We ran PBE+D3(BJ) on GeSiSO3 [P1, #1] (remark: doubtful: it includes the strain energy of another functional's geometry) and found that its energy of mixing ΔE_mix (reference states: GeSiO4 and GeSiS4, both in space group I-4) is 36.83 meV atom⁻¹.